AuPdLi2 in Fm-3m by DFT-LDA => C44 57.50 GPa, isotropic Poisson ratio (VRH) 0.372